Calculated properties

- interstitial oxygen near the interface between amorphous HfO2 and the underlying amorphous InGa3Zn2O8, depth 0.2 Å in a-InGa3Zn2O8 from interface 1, q = 0: 1 Hf, 1 O and 1 Zn neighbours, q = -2: 1 Hf, 1 In and 1 Zn neighbours: TASK (remark: one site in one model; a metastable level in HSE06; not converged with the cell's size; the same calculation in HSE06 missed its lab check) 0/-1 CTL referenced to the VBM of amorphous InGa3Zn2O8 1.14 eV